First-principles data

At the SOGGA level, TaNbCr3Co (space group #10) (1 + 1 superlattice) (remark: doubtful: it includes the strain energy of another functional's geometry) shows a formation energy of -0.1 eV per atom. According to DFT-HSE06, CsLuTe2 (space group #166) has a formation energy of -1.5 eV per atom.